Computed values

r2SCAN meta-GGA gives a neutral Cd-on-P antisite defect in BaCd₂P₂ (space group P3̄m1, trigonal) (30-atom cell) a mean outward shift of the defect site's first shell of neighbours of 0.098 Å and a largest shift of a host atom of 0.120 Å.